Computed values

- aminated monoclinic-phase HfO₂(001) surface with 3.8 nm⁻² bridging NH₂ plus 3.8 nm⁻² bridging OH, band of the antisymmetric N-H stretch of NH2 bonded to two Hf (2 modes per cell) at the reacting site before the step N-H* + MoO2Cl2 → N-MoO2Cl* + HCl, 1.1 nm² supercell: rev-vdW-DF2 (remark: such values missed their lab check in r2SCAN+rVV10) intensity-weighted mean harmonic frequency 3456 cm-1
- α-cristobalite SiO₂(101) with a single-silanol density of 4.9 nm⁻², band of the bend of OH bonded to Si (mixed with the motion of the slab's own bonds; the lower in wavenumber of 2 such; one mode per cell) at the reacting site after the step O-HfCl3* + MeNH2 → O-HfCl2(NHMe)* + HCl (earlier: HfCl4 binds at O-H and loses Cl as HCl), 1.6 nm² supercell: rev-vdW-DF2 (remark: such values missed their lab check in r2SCAN+rVV10; the product may have lower forms; less sure, as it couples to atoms that were held) harm. freq. 850 cm-1
- amorphous InGaZnO4 with 6.9 OH per nm², band of the O-H stretch of hydrogen-bonded OH bonded to Ga and In (the higher in wavenumber of 2 such; one mode per cell) at the reacting site after the step O-H* + WF6 → O-WF5* + HF, 1.2 nm² cell: rev-vdW-DF2 (remark: such values missed their lab check in r2SCAN+rVV10; one small patch, and a learned potential made the glass; the product may have lower forms) harm. freq. 3509 cm-1
- (0001)-oriented α-Al₂O₃ with a hydroxylated surface (15.3 bridging OH sites/nm²), band of the bend of OH bonded to two Al (the highest in wavenumber of 3 such; one mode per cell) at the reacting site after the step O-SiMe3* + TiCl4 → O-TiCl3* + SiMe3Cl (earlier: SiMe3(NMe2) binds at O-H and loses NMe2 as HNMe2), 1.4 nm² supercell: GGA-PBEsol (remark: such values missed their lab check in r2SCAN+rVV10; the product may have lower forms) harm. freq. 947 cm-1
- Mo(110), with half a layer of O in threefold hollows (2×1), band of the skeletal bend at N bonded to two C and two Mo (mixed with the symmetric Mo-N stretch of N bonded to two C and two Mo; rock of CH3 bonded to N; the higher in wavenumber of 2 such; one mode per cell) at the reacting site after the step SiMe3(NMe2) → SiMe3* + NMe2*, 1.1 nm² cell: rev-vdW-DF2 (remark: such values missed their lab check in r2SCAN+rVV10; the product may have lower forms) harm. freq. 523 cm-1
- fluorinated wurtzite ZnO(10-10), with 11.9 F per nm², band of the antisymmetric Zn-F stretch of F bonded to two Zn (mixed with the antisymmetric Zn-O stretch of O bonded to four Zn; antisymmetric Zn-F stretch of F bonded to three Zn; 9 modes per cell), 1.3 nm² cell: rev-vdW-DF2 (remark: such values missed their lab check in r2SCAN+rVV10) intensity-weighted mean harmonic frequency 397 cm-1
- wurtzite GaN, interstitial fluorine atom neighboring an interstitial fluorine atom, charge -1, Cs symmetry, local vibrational mode: the 3rd highest of 4 found about its light atoms, shared by the defect's F and F, in a phonon gap: RPBE at r2SCAN's lattice (remark: its lab check passed, but had no case like this) harm. freq. 402 cm-1
- Ru(0001), with a quarter layer of O in hcp hollows (2×2), band of the C-C stretch of CH3 bonded to C (mixed with the skeletal bend at C bonded to three C and Pt; skeletal bend at Pt bonded to seven C and two Ru; one mode per cell) at the reacting site after the step Pt(MeCp)Me3 → Pt(MeCp)Me2* + Me*, 1.0 nm² cell: r2SCAN+rVV10 (remark: such values missed their lab check in r2SCAN+rVV10; the product may have lower forms) harm. freq. 638 cm-1, harmonic wavenumber with deuterium substituted for hydrogen 579 cm-1
- β-Si₃N₄(0001) surface terminated with 6.0 NH₂ and 6.0 NH per nm², band of the rock of CH3 bonded to N (mixed with the antisymmetric deformation of CH3 bonded to N; the highest in wavenumber of 3 such; 2 modes per cell) at the reacting site before the step N-Hf(NH2)(NMe2)2* + NH3 → N-Hf(NH2)2(NMe2)* + HNMe2 (earlier: Hf(NMe2)4 binds at N-H and loses NMe2 as HNMe2, then NH3 replaces the grafted group's NMe2 with NH2, releasing HNMe2), 1.5 nm² supercell: r2SCAN+rVV10 (remark: such values missed their lab check in r2SCAN+rVV10) intensity-weighted mean harmonic frequency 1266 cm-1
- W(110) with no preadsorbed species, band of the antisymmetric deformation of CH3 bonded to Si and W (mixed with the umbrella of CH3 bonded to Si and W; the lower in wavenumber of 2 such; 2 modes per cell) at the reacting site after the step SiMe3(NMe2) → SiMe3* + NMe2*, 1.1 nm² supercell: GGA-PBEsol (remark: such values missed their lab check in r2SCAN+rVV10; the product may have lower forms) intensity-weighted mean harmonic frequency 1215 cm-1
- diamond (C), substitutional germanium atom neighboring an interstitial hydrogen atom, charge +1, C1 symmetry, local vibrational mode: the 2nd highest of 2: r²SCAN harm. freq. 1640 cm-1, harmonic vibrational frequency (96-site supercell, single k-point) 1717 cm-1, harmonic frequency with the defect's H replaced by D 1410 cm-1
- hexagonal La₂O₃, interstitial hydrogen atom neighboring interstitial oxygen, charge +1, at a 6-fold site of O, C1 symmetry, local vibrational mode: the 2nd highest of 4, a bend or wag of H across its bond to O: RPBE at r2SCAN's lattice harm. freq. 1111 cm-1
- α-SnO (P4/nmm, No. 129), indium on the tin site neighboring nitrogen on the oxygen site, charge 0, Cs symmetry, local vibrational mode: the 2nd highest of 2: PBEsol at r2SCAN's lattice (remark: its lab check passed, but had no case like this) harm. freq. 553 cm-1
- monoclinic ZrO₂, nitrogen on the oxygen site neighboring yttrium on the zirconium site, charge +4, at a 3-fold site of O, C1 symmetry, local vibrational mode: the 2nd highest of 3, mainly a stretch of O-N: RPBE at r2SCAN's lattice (remark: its lab check passed, but had no case like this; the structure may be metastable in r2SCAN) harm. freq. 1174 cm-1
- monoclinic Ga₂O₃, indium on the gallium site neighboring silicon on the gallium site, charge +1, at a 6-fold site of Ga and a 4-fold site of Ga, C1 symmetry, local vibrational mode: the 2nd highest of 4: r²SCAN (remark: its lab check passed, but had no case like this) harm. freq. 903 cm-1, harmonic vibrational frequency with silicon-30 substituted for the defect's silicon-28 atom 893 cm-1, ω_harm (¹⁶O→¹⁸O, one O at 1.64 Å from defect Si) 887 cm-1
- diamond-cubic Ge (Fd-3m), B on Ge's site next to Bi on Ge's site, at the measured lattice, charge 0, C3v symmetry, local vibrational mode: the 2nd highest of 2: HSE harmonic vibrational frequency (64-site supercell, single k-point) 486 cm-1
- OH-functionalized Si(111) surface with one group bonded to each top-layer Si, band of the rock of CH3 bonded to Si (mixed with the antisymmetric Si-C stretch of CH3 bonded to Si; the 2nd highest in wavenumber of 3 such; 2 modes per cell) at the reacting site after the step O-H* + SiMe3(NMe2) → O-SiMe3* + HNMe2, 1.2 nm² supercell: GGA-PBEsol (remark: an idealized termination; the product may have lower forms) intensity-weighted mean harmonic frequency 737 cm-1